Computed values

Within rev-vdW-DF2//r²SCAN+rVV10, the reaction C11H26NSi* + H2O → C11H27NOSi + H* at a full inhibitor layer of (dimethylamino)dimethyl(octyl)silane (bound by SiMe2(nOct)(NMe2) → SiC11H26N* + CH3*; 1.3 per nm²) on bare W(110) slab (cell footprint 1.48 nm²) (remark: r2SCAN+rVV10 missed its lab check on layers' densities and losses; crowded by its periodic images; the reference surface relaxed to a lower form) is found to have a transition-state energy referenced to the reactants at infinite separation of 1.14 eV.
Within rev-vdW-DF2//r²SCAN+rVV10, the reaction O-H* + Y(MeCp)3 → O-Y(MeCp)2* + MeCpH (Y(MeCp)3 = tris(methylcyclopentadienyl)yttrium) at a full inhibitor layer of butanethiol (bound by BuSH + OH* → C4H9S* + H2O; 3.3 per nm²), less one molecule per cell, on amorphous HfO2 with 6.7 OH per nm² (1.19 nm² cell) (remark: not checked against measurements; an unconfirmed saddle; one patch of a glass that a learned potential made) is found to have a transition-state energy referenced to the reactants at infinite separation of -0.42 eV, a transition-state energy relative to the adsorbed state of 0.78 eV and a ΔE_TS = E_TS(with inhibitor) − E_TS(without inhibitor), best site on each surface of 0.39 eV.
Within HSE06-D3(BJ)//r²SCAN+rVV10, the reaction [C9H17N2]* + Ru(tmm)(CO)3 → [C9H17N2]Ru(tmm)(CO)2* + CO (Ru(tmm)(CO)3 = tricarbonyl(trimethylenemethane)ruthenium) at a full inhibitor layer of 1,3-diisopropylimidazol-2-ylidene (bound by IiPr + H* → C9H17N2*; 0.7 per nm²) on amorphous SiO2 with a methylated surface, used as a model of SiOCH, having 2.8 Si-CH3 and 1.4 OH per square nanometer (cell footprint 1.45 nm²) (remark: not checked against measurements; a higher saddle may lie on the way; from a constrained structure, not a true saddle; one patch of a glass that a learned potential made; the slab may have a lower form) is found to have a transition-state energy referenced to the reactants at infinite separation of 2.10 eV and a transition-state energy relative to the adsorbed state of 2.73 eV.
The reaction Ru(acac)3 → C15H20O6Ru* + H* (by C-H scission; Ru(acac)3 = tris(acetylacetonato)ruthenium) at a full inhibitor layer of acetic acid (bound by AcOH → C2H3O2* + ½ H2; 7.6 per nm²), less one molecule per cell, on bare Ru(0001) slab (cell footprint 1.57 nm²) was studied in r²SCAN+rVV10 (remark: not checked against measurements), where its transition-state energy referenced to the reactants at infinite separation equals 0.27 eV, its transition-state energy relative to the adsorbed state equals 1.39 eV, its ΔE_TS = E_TS(with inhibitor) − E_TS(without inhibitor), best site on each surface equals 3.89 eV and its final-state energy with products adsorbed, relative to reactants at infinite separation equals -0.28 eV.
Within optB88-vdW//r²SCAN+rVV10, the reaction NiCp2 → C10H9Ni* + H* (by C-H scission, with the H going to the surface's N; NiCp2 = bis(cyclopentadienyl)nickel) on clean TiN(100) (cell footprint 1.16 nm²) (remark: r2SCAN+rVV10 missed its lab check on barriers; a higher saddle may lie on the way; a lower path may exist) is found to have a transition-state energy referenced to the reactants at infinite separation of -0.56 eV.
The reaction Si(NCO)4 → Si(NCO)3* + NCO* at a full inhibitor layer of butanethiol (bound by BuSH → C4H9S* + ½ H2; 6.1 per nm²), less one molecule per cell, on bare Cu(111) slab (cell footprint 1.48 nm²) was studied in rev-vdW-DF2//r²SCAN+rVV10 (remark: not checked against measurements; a higher saddle may lie on the way; from a constrained structure, not a true saddle), where its transition-state energy referenced to the reactants at infinite separation equals 2.39 eV, its transition-state energy relative to the adsorbed state equals 2.99 eV and its ΔE_TS = E_TS(with inhibitor) − E_TS(without inhibitor), best site on each surface equals 1.80 eV.
Within rev-vdW-DF2//r²SCAN+rVV10, the reaction Mo(CO)6 → Mo(CO)6* (between the inhibitors) at a full inhibitor layer of iodoethane (bound by EtI → C2H5* + I*; 2.6 per nm²), less one molecule per cell, on bare Mo(110) (1.54 nm² cell) (remark: not checked against measurements; the inhibitors move aside, over an unknown barrier; the top is only an upper limit; the top may be a constrained point on the way into the layer) is found to have a transition-state energy referenced to the reactants at infinite separation of -0.97 eV.
The reaction [C4H9S]* + HfCl4 → Cl* + [C4H9S]HfCl3 at a full inhibitor layer of butanethiol (bound by BuSH → C4H9S* + ½ H2; 6.5 per nm²) on bare NiAl(110) (0.92 nm² cell) was studied in rev-vdW-DF2//r²SCAN+rVV10 (remark: not checked against measurements; a higher saddle may lie on the way; an inhibitor lifts off the surface, over an unknown barrier; an unconfirmed saddle), where its transition-state energy referenced to the reactants at infinite separation equals 1.10 eV and its transition-state energy relative to the adsorbed state equals 1.40 eV.
The reaction O-H* + MoCl5 → O-MoCl4* + HCl at a full inhibitor layer of FC6H4NH2 (bound by FC6H4NH2 + OH* → C6H5NF* + H2O; 3.6 per nm²), less one molecule per cell, on amorphous Al2O3 with 7.2 OH per nm² (1.11 nm² cell) was studied in HSE06-D3(BJ)//r²SCAN+rVV10 (remark: not checked against measurements; one patch of a glass that a learned potential made; the slab has a lower form), where its transition-state energy referenced to the reactants at infinite separation equals -0.36 eV, its transition-state energy relative to the adsorbed state equals 1.36 eV and its ΔE_TS = E_TS(with inhibitor) − E_TS(without inhibitor), best site on each surface equals 1.09 eV.